Computed values

At the r2SCAN + SOC level, monoclinic Tl2AgICl6 (C2/m) shows a valence-band spin splitting of 0.00 meV, a linear spin-splitting coefficient for holes of 0.00 eV Å, a conduction-band spin splitting Δ_c of 0.00 meV and a conduction band spin splitting parameter α_c of 0.00 eV Å.
At the r2SCAN + SOC level, C12H14FeN2O2S2 (P-1) shows a valence-band spin splitting of 0.00 meV, a linear spin-splitting coefficient for holes of 0.00 eV Å, a conduction-band spin splitting Δ_c of 0.00 meV and a conduction band spin splitting parameter α_c of 0.00 eV Å.
According to r2SCAN + SOC, tetragonal LuAgS2 (I4_1/amd) has a valence-band spin splitting of 0.00 meV, a linear spin-splitting coefficient for holes of 0.00 eV Å, a conduction-band spin splitting Δ_c of 0.00 meV and a conduction band spin splitting parameter α_c of 0.00 eV Å.
According to r2SCAN + SOC, monoclinic ordered RbLiPSe3 (C2/m) has a valence-band spin splitting of 0.00 meV, a linear spin-splitting coefficient for holes of 0.00 eV Å, a conduction-band spin splitting Δ_c of 0.00 meV and a conduction band spin splitting parameter α_c of 0.00 eV Å.
According to r2SCAN + SOC, orthorhombic TlAg3S2 (Pbcn) has a valence-band spin splitting of 0.00 meV, a linear spin-splitting coefficient for holes of 0.00 eV Å, a conduction-band spin splitting Δ_c of 0.00 meV and a conduction band spin splitting parameter α_c of 0.00 eV Å.
At the r2SCAN + SOC level, cubic Pb2Ir2O7 (Fd-3m) shows a valence-band spin splitting of 0.00 meV, a linear spin-splitting coefficient for holes of 0.00 eV Å, a conduction-band spin splitting Δ_c of 0.00 meV and a conduction band spin splitting parameter α_c of 0.00 eV Å.
At the r2SCAN + SOC level, rhombohedral La2MgPdO6 (R-3) shows a valence-band spin splitting of 0.00 meV, a linear spin-splitting coefficient for holes of 0.00 eV Å, a conduction-band spin splitting Δ_c of 0.00 meV and a conduction band spin splitting parameter α_c of 0.00 eV Å.
At the r2SCAN + SOC level, monoclinic C10H12La2O16 (P2_1/c) shows a valence-band spin splitting of 0.00 meV, a linear spin-splitting coefficient for holes of 0.00 eV Å, a conduction-band spin splitting Δ_c of 0.00 meV and a conduction band spin splitting parameter α_c of 0.00 eV Å.
At the r2SCAN + SOC level, Rb2AgCuF8 (Immm) shows a valence-band spin splitting of 0.00 meV, a linear spin-splitting coefficient for holes of 0.00 eV Å, a conduction-band spin splitting Δ_c of 0.00 meV and a conduction band spin splitting parameter α_c of 0.00 eV Å.
According to r2SCAN + SOC, triclinic C7H13ClOPdS (P-1) has a valence-band spin splitting of 0.00 meV, a linear spin-splitting coefficient for holes of 0.00 eV Å, a conduction-band spin splitting Δ_c of 0.00 meV and a conduction band spin splitting parameter α_c of 0.00 eV Å.
At the r2SCAN + SOC level, RbTlGa2I4 (P2/m) shows a valence-band spin splitting of 0.00 meV, a linear spin-splitting coefficient for holes of 0.00 eV Å, a conduction-band spin splitting Δ_c of 0.00 meV and a conduction band spin splitting parameter α_c of 0.00 eV Å.
According to r2SCAN + SOC, monoclinic Al2(HPO3)3·4H2O (P2_1) has a valence-band spin splitting of 0.00 meV and a conduction-band spin splitting Δ_c of 0.00 meV.